Within r2SCAN-L, I_Se in tetragonal BeSe (beryllium selenide) (P4/nmm) (1 in every 16 substituted) (remark: doubtful: it includes the strain energy of another functional's geometry) is found to have a substitution energy of 3.19 eV.
The (100) surface plane of tetragonal La6AgGa intermetallic (I4/mmm) (thickness t = 13.3 Å) was studied in HSE06, where its work function equals 2.88 eV.
Within PBEsol, Sb_As in monoclinic Mn3Sr2As2O2 (C2/m) (1 in every 8 substituted) is found to have a density of states within about 0.4 eV of the Fermi level of 0.497 states/eV per atom, a spin polarisation near the Fermi level of -21.33 %, a net spin moment of the cell of 28.93 μB and a largest spin moment on one atom of 3.343 μB.
The (110) surface plane of cubic Ta2WMn intermetallic (Fm-3m) (thickness t = 8.8 Å) was studied in PBEsol, where its density of states within about 0.2 eV of the Fermi level equals 0.882 states/eV per atom, its spin polarisation near the Fermi level equals -7.34 % and its largest spin moment on one atom equals 1.955 μB.
Within PBEsol, the (100) surface plane of orthorhombic TlHgCl3 (thallium mercury chloride) (Pnma) (thickness t = 9.1 Å) is found to have a mean distance to the nearest neighbour of 2.578 Å, a distance between the film's outermost nuclei of 9.535 Å and a shortest distance between two atoms of 2.278 Å.
A neutral vanadium-on-Ge antisite defect in cubic VCrMnGe (vanadium chromium manganese germanide) (F-43m) (32 atoms per supercell) was studied in r2SCAN (remark: doubtful), where its mean outward shift of the defect site's first shell of neighbours equals -0.051 Å and its largest shift of a host atom equals 0.051 Å.
A slab model of the (001) surface of Pb2O3 (dilead trioxide) (thickness ~9 Å, Ge replacing the outermost Pb atoms) was studied in HSE06, where its theoretical smallest direct gap equals 0.655 eV.
Within PBEsol+D3(BJ), the (001) surface of InAlTe3 (P21/c) (11.1 Å film) is found to have an ionization energy of 5.07 eV.
Within r2SCAN+SOC, In_Pd (site 1 of 5) in tetragonal MgPd14Sb (magnesium palladium antimonide) (P4/mmm) (1 in every 28 substituted) (remark: doubtful) is found to have a substitution energy of -1.87 eV.
Within PBEsol+DMFT, a neutral Se vacancy (site 1 of 2) in RbCrSe2 (R3m) (28-atom cell) is found to have a largest lasting moment of a d shell in the paramagnet of 3.800 μB and a largest instantaneous moment of a d shell of 3.934 μB.
Within r2SCAN+D3(BJ), monoclinic CrTa2S5Se (Cm) is found to have a mean spacing of the layers of 6.172 Å.
Al_Fe in tetragonal FeNi6Ag intermetallic (P4/mmm) (1 in every 4 substituted) was studied in PBEsol+DMFT, where its largest lasting moment of a d shell in the paramagnet equals 2.426 μB and its largest instantaneous moment of a d shell equals 2.690 μB.
Within SevenNet-0 (machine-learned potential), orthorhombic TiNb3Ir4Co4 intermetallic (Imm2) is found to have a volume of 14.0 Å³ per atom.
Within r2SCAN, the (101) surface of BaAlGeF (P4/nmm) (7.7 Å film) is found to have a surface energy of 0.70 J/m².
Within r2SCAN, Ni substituting for Fe in FeGe2 (I4/mcm) (1 in 8) is found to have a substitution energy of -0.09 eV.
TiSiO4 (I41md) was studied in AM05 (remark: doubtful: it includes the strain energy of another functional's geometry), where its formation energy equals -2.78 eV per atom.
Within HSE06, tetragonal Nb3Cu intermetallic (P4/nmm) is found to have a density of states within about 0.4 eV of the Fermi level of 0.690 states/eV per atom.
SiSn (Fmmm) was studied in r2SCAN, where its density of states within about 0.4 eV of the Fermi level equals 0.089 states/eV per atom.
Within LDA, the (010) surface plane of monoclinic K2HgTe2 (potassium mercury telluride) (C2/m) (thickness t = 10.6 Å) (remark: doubtful: it includes the strain energy of another functional's geometry) is found to have a surface energy of 0.16 J/m².
Within HSE06, a (101) film of Fe6Co2N (about 8 Å thick (on the ordered crystal's own axes), with Mn for the outermost Co) (remark: doubtful) is found to have a work function of 4.29 eV.
monoclinic W5Mo7 intermetallic (P2/m) was studied in HSE06, where its density of states within about 0.4 eV of the Fermi level equals 0.409 states/eV per atom.
Within HSE06, V_Ca⁰ in tetragonal Ca2Pt3AlGe4 (calcium platinum aluminum germanide) (P-4m2) (30-atom cell, μi = μi(pure element)) (remark: doubtful: it includes the strain energy of another functional's geometry) is found to have a formation energy of 3.71 eV.
The (11-20) surface of IrCo2Pt (R-3m) (6.6 Å film) was studied in r2SCAN, where its magnetic moment equals 1.30 μB per atom.
The (100) surface plane of tetragonal Ag2InGaTe4 (silver indium gallium telluride) (I-42m) (thickness t = 9.4 Å) was studied in r2SCAN+D3(BJ)-ATM, where its electron affinity equals 4.15 eV.